We ran DFT (r2SCAN) on an In atom (with a share of the trapped electrons; neighbours O at 2.13, 2.15, 2.18 and 2.53 Å; nearest metal In at 2.82 Å; 3.31 Å from the defect) at interstitial H (charge -1; as a hydroxyl; nearest metals In at 2.3 Å, Ga at 2.5 Å, In at 2.5 Å, Ga at 2.8 Å and Zn at 3.0 Å) in a-InGaZnO₄ cooled at a rate of 3 × 10¹² K/s (remark: a learned potential made the glass; metals trap two of the electrons, and in HSE06 such forms are almost never as stable as charge +1) and found that its sphere-projected s population difference for the same atom (defective minus defect-free) is 0.12.